Calculated properties

Compound; Case; Theory; Remark; Result
amorphous In-Ga-Zn-O (In:Ga:Zn = 5:1:3); O atom (bonded to 3 In and 1 Ga at 1.86 to 2.39 Å), quenched sample no. 3, free of defects; r2SCAN; "such values missed their lab check; a learned potential made the glass"; "quadrupole coupling C_Q of ¹⁷O 2.06 MHz; field-gradient asymmetry η 0.32"
amorphous In-Ga-Zn-O (In:Ga:Zn = 1:1:2); O atom (bonded to 3 In and 1 Zn at 2.05 to 2.51 Å), quenched sample no. 1, free of defects; r2SCAN with semicore states; "such values missed their lab check; a learned potential made the glass"; quadrupole coupling C_Q of ¹⁷O 3.33 MHz
reduced-density amorphous InGaZnO4 (ρ = 5.53 g cm⁻³); "O atom (bonded to 2 In, 1 Ga and 1 Zn; 3.90 Å from the defect) at an O vacancy (charge +2; the missing O was bonded to 2 Ga and 1 Zn; nearest metals Ga at 1.8 Å, Zn at 2.0 Å, Ga at 2.1 Å, Ga at 3.3 Å and Ga at 3.7 Å)"; LAK on r2SCAN geometries; "such values missed their lab check; a learned potential made the glass"; quadrupole coupling C_Q of ¹⁷O 1.93 MHz
amorphous In-Ga-Zn-O (In:Ga:Zn = 2:1:1); "O atom (bonded to 1 In, 1 Ga and 1 Zn; to 2 In and 1 Ga without the defect; 2.13 Å from the defect) at an O vacancy (charge +2; the missing O was bonded to 2 Ga and 1 Zn; nearest metals Zn at 2.0 Å, Ga at 2.2 Å, Ga at 2.3 Å, Ga at 2.5 Å and Ga at 3.3 Å)"; LAK on r2SCAN geometries; "such values missed their lab check; a learned potential made the glass"; quadrupole coupling C_Q of ¹⁷O 3.59 MHz
In-Ga-O in the amorphous phase (In:Ga at. ratio 1:1); "O atom (bonded to 2 In and 2 Ga; 3.17 Å from the defect) at an O vacancy (charge 0; the missing O was bonded to 3 In and 1 Ga; nearest metals Ga at 1.8 Å, In at 1.8 Å, In at 2.2 Å, In at 2.5 Å and Ga at 3.3 Å)"; HSE06 on r2SCAN geometries; "such values missed their lab check; a learned potential made the glass"; quadrupole coupling C_Q of ¹⁷O -1.96 MHz
Ga-Zn-O in the amorphous phase (Ga:Zn at. ratio 2:1); "O atom (bonded to 2 Ga and 1 Zn; 2.98 Å from the defect) at an O vacancy holding two H (charge +2; as one H on metal and a hydroxyl; the missing O was bonded to 3 Ga; nearest metals Ga at 1.6 Å, Ga at 2.0 Å, Ga at 2.7 Å, Ga at 3.4 Å and Ga at 3.4 Å)"; LAK on r2SCAN geometries; "such values missed their lab check; a learned potential made the glass; includes a lasting rearrangement of the glass"; quadrupole coupling C_Q of ¹⁷O 5.87 MHz
am-Ga2O3; "O atom (bonded to 3 Ga; 2.30 Å from the defect) at an O vacancy holding one H (charge -1; as H on metal; the missing O was bonded to 3 Ga; nearest metals Ga at 1.8 Å, Ga at 1.9 Å, Ga at 2.4 Å, Ga at 3.3 Å and Ga at 3.6 Å)"; LAK on r2SCAN geometries; "such values missed their lab check; a learned potential made the glass; metals trap two of the electrons, and in HSE06 such forms are almost never as stable as charge +1"; quadrupole coupling C_Q of ¹⁷O 5.73 MHz
am-In2O3; "O atom (bonded to 4 In; 2.40 Å from the defect) at interstitial H (charge -1; as H on metal; nearest metals In at 1.9 Å, In at 1.9 Å, In at 2.7 Å, In at 2.7 Å and In at 3.4 Å)"; r2SCAN; "such values missed their lab check; a learned potential made the glass; usually not the lowest form at this charge; includes a lasting rearrangement of the glass"; "quadrupole coupling C_Q of ¹⁷O -1.46 MHz; field-gradient asymmetry η 0.75"